Simulation summary

otherwise H-covered Ge(001)-2×1, reaction Cl* + H* → HCl(g) (recombinative desorption; both atoms leave one Ge atom) with both atoms from the first of two neighbouring top atoms that aren't dimerised (GeH-Cl and SnH-H), 2.56 nm² cell by ωB97M-V//r2SCAN+rVV10 (remark: r2SCAN+rVV10 missed its lab check on barriers) => activation energy E_a 2.21 eV, reverse barrier height with respect to the products in their adsorbed state 0.96 eV
elementary step Me-amd_ads + CH3CH2OH_ads → HMe-amd_ads + CH3CH2O_ads on the (0001) facet of Ru, HMe-amd: N,N'-dimethylacetamidine, Me-amd: N,N'-dimethylacetamidinate by r2SCAN+rVV10//rev-vdW-DF2 (remark: the same calculation in rev-vdW-DF2 missed its lab check) => E_TS − E_IS, with the reactants adsorbed separately as the initial state 0.24 eV
Al3Sc in Pm-3m, Ti on Al's site at the antiphase boundary on (111), with a shift of 1/2[1-10] by r2SCAN => magnetic moment of Ti at the site nearest the fault plane 1.04 μB, magnetic moment of Ti far from the fault 1.29 μB
SiHBr3 adsorbed on tetragonal MoSi2(110) with mixed Mo/Si termination by r2SCAN+rVV10//rev-vdW-DF2 (remark: the same calculation in rev-vdW-DF2 missed its lab check) => adsorption energy (negative values indicate binding) -2.31 eV, E_form (ref. HBr(g), SiH4(g), H2(g)) -4.72 eV
HfZrO4 in P21, N on O's site, an ordered alloy, on the 2a site with 2 Zr + 1 Hf + 1 O neighbours at a mean 2.21 Å by DD-RSH-CAM (remark: this method missed its lab check) => (+4/+3) thermodynamic transition level above the valence band edge 1.68 eV, (+4/+3) thermodynamic transition level below the conduction band edge 5.06 eV, (0/−1) thermodynamic transition level above the valence band edge 2.93 eV, (0/−1) thermodynamic transition level below the conduction band edge 3.81 eV
diamond cubic Si in Fd-3m, Ge_i, M_tot = 0 μ_B at q = 0, M_tot = 1 μ_B at q = -1 by HISS (remark: such values missed their lab check) => luminescence band width at 0 K for capture of a hole by the defect with charge -1 0.09 eV
Mg and Hf co-doped wurtzite Al0.67Sc0.33N (4.17% and 4.17% of cation sites, respectively), unstressed, disorder represented by a single Al28Sc16Hf2Mg2N48 quasirandom cell by HSE06 (remark: not checked against measurements) => unit-cell dimension a 3.300 Å, unit-cell parameter c 4.995 Å
Σ97 (940)[001] symmetric tilt grain boundary in fcc Al by LAK + Landauer transport (remark: the same calculation in r2SCAN missed its lab check) => area-normalized resistance 0.429 fΩ m², mean reflection coefficient for electrons 37.3 %, Landauer conductance per unit area 0.8710 ×10¹⁵ S/m²
gaseous SeCl3⁺, singlet, cation of: selenium trichloride by ωB97X-D3(BJ) => harmonic vibrational frequency of mode 1 of 6 (ascending order) 171 cm^-1, harmonic vibrational frequency of mode 2 of 6 (ascending order) 172 cm^-1, harmonic vibrational frequency of mode 3 of 6 (ascending order) 215 cm^-1, harmonic vibrational frequency of mode 4 of 6 (ascending order) 468 cm^-1, harmonic vibrational frequency of mode 5 of 6 (ascending order) 468 cm^-1, harmonic vibrational frequency of mode 6 of 6 (ascending order) 476 cm^-1
gaseous SbHMe2, name: hydridodimethylantimony by binary-encounter-Bethe (BEB) theory on Hartree-Fock orbitals with an ωB97M-V threshold (remark: not checked against measurements) => maximum total electron ionization cross section σ_max 11.1 Å², electron energy at the ionization cross section maximum 63 eV
low-density amorphous InGaZnO4 (4.75 g/cm³), hydroxyl's O at interstitial H (charge +1) by HSE06 ΔSCF on r2SCAN geometries (remark: a learned potential made the glass; without the cell's charged background, about 0.2 eV higher per unit of positive charge; some sites aren't minima in HSE06; some sites include a lasting rearrangement of the glass) => O 1s ⟨ΔE_b⟩ over 32 sites (zero at the mean O binding energy of the film without defects) 1.74 eV, lowest of 32 site-resolved oxygen 1s binding-energy shifts, with the oxygen mean in the defect-free film taken as zero 0.92 eV, maximum ΔE_B(O 1s) over 32 sites, referenced to the mean for O in the defect-free film 2.34 eV, average O 1s binding energy of the 4 sites bonded to 1 Ga and 1 Zn minus the average for O in the defect-free film 1.76 eV, average O 1s binding energy shift of the 4 O atoms coordinated by 2 In, with respect to the O average in the defect-free film 1.62 eV, average O 1s binding energy of the 3 sites bonded to 2 In and 1 Ga minus the average for O in the defect-free film 1.62 eV
B in an interstitial site of the (103) symmetric tilt grain boundary about [010] in C11b WSi2, most stable interstitial site, solute coverage of 1 atom per 1.00 nm² by r2SCAN (remark: not checked against measurements) => E_segr vs interstitial solute in bulk WSi2 (<0 = bound) -1.84 eV
cyclo[CCH(O)CHCHCHCH2](ads) + O(ads) → cyclo[CCH(O)CHCHCHCH](ads) + OH(ads) on Rh(211) by r2SCAN+rVV10//rev-vdW-DF2 (remark: the same calculation in rev-vdW-DF2 missed its lab check; the slab's lower magnetic state isn't used) => E_TS − E_IS, with the reactants adsorbed separately as the initial state 1.43 eV
Ca-doped rocksalt Al0.75Sc0.25N with 6.25% cation substitution and charge-compensating vacancies on 2.08% of the nitrogen sites, unstressed, disorder represented by a single Al33Sc12Ca3N47 quasirandom cell by HSE06 on r2SCAN+rVV10 geometries (remark: this method missed its lab check) => calculated band gap (counting any defect levels) 1.66 eV
a 2-atom Ti cluster on α-cristobalite SiO2(101) with 4.9 single silanols per nm², unreacted with the surface by PBEsol (remark: the same calculation in r2SCAN+rVV10 missed its lab check; may include a change of the surface itself; an atom lies within the surface; rests on an intact structure that is metastable against reacting with the surface; the flat form isn't level) => energy of the heaped or upright form less the flat-lying form 1.64 eV
W(110) with a terrace F coverage of 0.9 nm⁻², etch step *W + *F → WF(g) (the W is an adatom, and takes F from the terrace), surface unit cell of 1.13 nm² by rev-vdW-DF2//r2SCAN+rVV10 (remark: not checked against measurements; a structure isn't fully relaxed) => ΔE_rxn (to adsorbed products) 0.09 eV
the reaction Ni(iPr-amd)2* → Ni(CH3CH(CH3)NC(CH2)NCH(CH3)CH3)(iPr-amd)* + H* on Ni/Si-terminated NiSi(111) precovered with 2.6 H per nm², 1.54 nm² cell, iPr-amd: N,N'-diisopropylacetamidinate by rev-vdW-DF2 (remark: the layer rearranges into a higher form than its reference, and a lower one may exist) => r(C···H) of the scissile bond in the transition structure 1.85 Å, transition-state imaginary-mode wavenumber with immobile slab atoms, sign dropped 66 cm^-1, q_ads(TS), net Bader charge -2.17 e, ZPE(TS) − ZPE(reactant state) -0.16 eV
monoclinic HfO2(010) sandwiched between TiN(001) electrodes, O atom (bonded to 3 Hf at 2.06 to 2.16 Å; 4.4 Å into the monoclinic HfO2(010) from the electrode's outer plane) in a stack by PBEsol ΔSCF on r2SCAN geometries (remark: atoms' shifts narrowly missed their lab check; one small model of the interface; the stack has a lower, rebuilt form; the shift's zero is unsure by a few tenths of an eV) => core-level shift (CLS) of O 1s from its mean binding energy in (010)-oriented monoclinic HfO2 between 3 and 5.5 Å from the metal 0.10 eV, oxygen 1s chemical shift excluding final-state screening, referred to the average photoemission line in monoclinic-phase HfO2(010) between 3 and 5.5 Å from the metal 0.02 eV, screening-induced part of the O 1s BE shift (total minus initial-state) relative to the mean line 3 to 5.5 Å from the metal in monoclinic HfO2(010) 0.08 eV
adlayer of TiCp on Al-terminated γ-TiAl(110), 1.83 nm² surface supercell by rev-vdW-DF2 (remark: not checked against measurements; the program warned about an electronic state) => ΔE_f per adsorbate at 0.5 nm^-2 vs. Ti(s), CH4(g), H2(g), mean 3.79 eV, ΔE_f per adsorbate at 1.1 nm^-2 vs. Ti(s), CH4(g), H2(g), mean 3.77 eV, ΔE_f per adsorbate at 1.6 nm^-2 vs. Ti(s), CH4(g), H2(g), mean 3.75 eV, ΔE_f per adsorbate at 2.2 nm^-2 vs. Ti(s), CH4(g), H2(g), mean 3.74 eV, ΔE_f per adsorbate at 3.3 nm^-2 vs. Ti(s), CH4(g), H2(g), mean 3.93 eV, ΔE_f per adsorbate at 3.8 nm^-2 vs. Ti(s), CH4(g), H2(g), mean 4.01 eV
clean CoSi2(111) surface with Si–Co–Si trilayer termination, surface Si atom (bonded to 3 Co and Si, and to Cl and Ti of the adsorbate; level with the adsorbate-free surface's top heavy atom) beside reacted TiCl4 (split into Cl3Ti (on Co and Si) and Cl (on Co and Si)), coverage 0.91 × 10¹⁴ cm⁻² by r2SCAN+rVV10 (remark: other products may be lower) => d_min(Si–Co) 2.22 Å, length of the longest silicon–cobalt bond 2.29 Å, length of the Si–Si bond 2.52 Å, Si–Cl bond length to the adsorbate 2.22 Å, Si–Ti bond length to the adsorbate 2.76 Å
tetragonal LaIr2Si2 in I4/mmm, r2SCAN-relaxed structure by r2SCAN => (ρ₀λ)_a, constant mean free path 27.1 ×10⁻¹⁶ Ω m², c-axis ρ₀λ figure of merit in the constant-mean-free-path approximation 11.7 ×10⁻¹⁶ Ω m², resistivity scaling figure of merit ρλ (constant-λ approximation, from orientation-averaged σ) 18.8 ×10⁻¹⁶ Ω m²
wurtzite GaN, O_i, charge -1, spin 1/2, about Cs symmetry, nucleus: Ga with 4 N at 1.94 to 2.01 Å and 1 O at 2.11 Å, 1.94 Å from the atom with the most spin, mean of 2 alike by PBEsol on HSE06 geometries (remark: this charge is never the stable one; the isotropic part lacks core polarization) => A_iso(⁶⁹Ga) -37.0 MHz, anisotropic part (A∥ − a_iso)/2 of the ⁶⁹Ga hyperfine interaction 2.26 MHz
4H-SiC, W_Si, 4H polytype, charge +2, on the Si site with 4 C at 1.88 to 1.89 Å, atom: C with 3 Si at 1.93 Å and 1 W at 1.96 Å, 2.0 Å from the defect by PBEsol ΔSCF on r2SCAN geometries (remark: such values missed their lab check) => carbon 1s core-electron binding energy minus its value at the same site in the defect-free lattice 1.21 eV, ΔE_B(C 1s) relative to the perfect-crystal C site average 1.23 eV
gas-phase reaction Mg(OEt)2 → MgH(OEt) + MeCHO by PBE0-D3(BJ) (remark: not checked against measurements) => reaction enthalpy change, ΔH_rxn (298 K) 170.1 kJ/mol, ΔS_rxn at 298 K and 1 bar 156 J/(mol K)
amorphous In-Zn oxide (In:Zn = 1:3), O atom (neighbours Zn at 1.98 Å (which has 4 O), Zn at 2.04 Å (4 O), Zn at 2.15 Å (5 O), In at 2.29 Å (5 O), Zn at 2.29 Å (5 O)), defect-free, quenched sample 2, 1 eV broadening, energy scale calibrated to ZnO's measured peak by r2SCAN with a full core hole (remark: such values missed their lab check; a learned potential made the glass) => O K-edge XANES onset energy at σ = 0.25 Mb 531.69 eV, O K-edge absorption centroid position in the 528–548 eV window 538.31 eV, oxygen K-edge absorption peak energy (1st of 3 peaks) 535.0 eV, O K-edge NEXAFS peak energy (2nd peak out of 3) 537.4 eV, O K-edge absorption peak energy (3rd of 3 peaks) 547.1 eV
hydroxylated bixbyite Y2O3(111) with 3.1 bridging OH/nm², reaction O-H* + SiMe3(NMe2) → O-SiMe3* + HNMe2 (first ligand exchange), surface cell area 1.94 nm² by ωB97M-V//r2SCAN+rVV10 (remark: not checked against measurements) => adsorption energy before reaction, E(adsorbed) − E(separated) -0.85 eV, energy of the separated products relative to the separated reactants -1.12 eV, reaction energy from separated reactants to adsorbed products, before desorption -2.14 eV, energy needed to release the adsorbed product into the gas phase 1.02 eV
the (211) twin boundary in C54 TiSi2, with a the shortest axis and c the longest by PBEsol + Landauer transport (remark: the same calculation in r2SCAN missed its lab check on pure metals' clean boundaries) => area-normalized resistance 2.41 fΩ m², mean reflection coefficient for electrons 61.2 %, Landauer conductance per unit area 0.2543 ×10¹⁵ S/m²
beta-Si3N4, nearest-neighbor P_Si–C_Si pair, q = -1 by r2SCAN => Bader charge on a single N atom at 5.5 Å from the defect centre -2.29 e
zinc-blende Si0.5Ge0.5 in F-43m, nearest-neighbor P_Ge–B_Ge pair, an ordered alloy, charge 0, atom: B with 4 Si at 2.08 to 2.11 Å, part of the defect by PBEsol ΔSCF on r2SCAN geometries (remark: such values missed their lab check, which had only other elements; one k-point can split like atoms by about 0.3 eV) => B 1s core-level binding energy shift relative to substitutional B on the Ge site in charge state -1 0.32 eV
Cl adatom on free-standing phosphorene by r2SCAN+rVV10 (remark: not checked against measurements) => E_f(q = 0), Cl2 gas reference -0.35 eV
the gas-phase dissociative electron attachment e⁻ + BHMe2 → BMe2 + H⁻ by CCSD(T)//ωB97X-D3(BJ) (remark: not checked against measurements) => minimum energy thermochemically required for the reaction at 0 K 3.70 eV
gas-phase dissociation Al(C5Me5)Me2⁻ (rearranged) → Al(C5Me5)Me + CH3⁻ by ωB97M-V//ωB97X-D3(BJ) (remark: not checked against measurements; the ion is at best metastable) => 0 K dissociation energy 2.98 eV